{"formula": "trifluoroacetylacetone (enol) adsorbed on Si(100)-(2×1), with one OH and one H on each dimer, and every OH on the same side of the row", "case": "coverage 0.85 per nm², reacted: 1 of its O on 1 Si, 1 of its C on 1 Si, inserted into a surface bond, and in the surface 1 Si-Si bond opened", "xc": "RPBE-D3//r2SCAN+rVV10", "remark": "not checked against measurements; other products may be lower", "ΔE_ads, reactive, from the gas phase (exothermic < 0) [eV]": -0.65}
{"formula": "HCHO adsorbed on α-quartz SiO2(0001) with 9.7 geminal silanols per nm²", "case": "coverage 0.70 per nm², reacted: CH3O2 (with OH from the surface, on Si)", "xc": "rev-vdW-DF2//r2SCAN+rVV10", "remark": "the same calculation in r2SCAN+rVV10 missed its lab check; other products may be lower", "ΔE_ads, reactive, from the gas phase (exothermic < 0) [eV]": -0.70}